Simulation summary

compound; system; method; remark; result
(0001) surface of β-Si3N4 bearing 6.0 NH2 and 6.0 NH per square nanometer; "band of the Hf-O stretch of O bonded to C and Hf (mixed with the torsion of NH2 bonded to Si; one mode per cell) at the reacting site after the step N-H* + Hf(MeCp)2Me(OMe) → N-Hf(MeCp)2(OMe)* + CH4, 1.5 nm² cell"; r²SCAN+rVV10; "not checked against measurements; the product may have lower forms; less sure, as it couples to atoms that were held"; IR intensity per cell with the field normal to the surface 1.4 km/mol
thermal ALD of molybdenum on Mo(110) with Mo(C6H6)2 as the precursor and 1,3-cyclohexadiene as the co-reactant; doses: 10 Pa for 2 s then 100 Pa for 10 s, with 5 s purges, chd: 1,3-cyclohexadiene; a mean-field microkinetic model on rev-vdW-DF2 (worse than guessing on published processes); "this model missed its lab check; the model has no sink for the precursor's carbon, so any that stays limits growth; no growth of Mo, with solid C favoured; that may be false, as this functional puts deposition too far uphill; the precursor alone deposits more if its residues can form a compound"; net Mo loading per cycle at T = 400 °C 0.00 atoms/nm²
gaseous LaCl3(AsH3)⁻; doublet, anion of: (arsine)trichlorolanthanum; ωB97X-D3(BJ); -; "ZPVE 0.720 eV; lowest harmonic vibrational frequency 32 1/cm; max. harmonic vib. freq. 2288 1/cm"
3L-MoS2 with AbA/BaB/AbA stacking order; sites lettered from the bottom, anions in capitals; r²SCAN+rVV10; not checked against measurements; theoretical band gap E_g 1.2 eV